| Compound | Case | Functional | Remark | −log₁₀ K$_a$ (T = 25 °C) | Standard reaction free energy ΔG° at 25 °C [kJ/mol] |
|---|---|---|---|---|---|
| aqueous-phase deprotonation [Ce(C$_2$H$_7$O$_7$P$_2$)(H$_2$O)$_7$]³⁺ → [Ce(C$_2$H$_6$O$_7$P$_2$)(H$_2$O)$_7$]²⁺ + H⁺ | ligand, in any protonation state: 1-hydroxyethane-1,1-diphosphonate | ωB97M-V/SMD//B3LYP-D4 with no outer waters and a literature proton hydration energy | this method missed its lab check; the method's mean absolute error on like measurements is 4.1 log units | -8.9 | -50.8 |
| aqueous-phase deprotonation step [Mg(C$_3$H$_2$O$_4$)(H$_2$O)$_4$] → [Mg(C$_3$H$_2$O$_4$)(OH)(H$_2$O)$_3$]⁻ + H⁺ | ligand, in any protonation state: malonate | ωB97M-V/SMD//B3LYP-D4 with no outer waters and a literature proton hydration energy | this method missed its lab check; the method's mean absolute error on like measurements is 4.1 log units | 14.2 | 80.9 |